Calculated properties

formula; symmetry; system; method; result
Y7Co6Al5; Pmn21; (012) surface; r²SCAN; surface energy σ 1.3 J/m2
Be2BPN4; I-42m; -; r²SCAN; high-frequency dielectric constant ε_∞ (r2SCAN) 4.40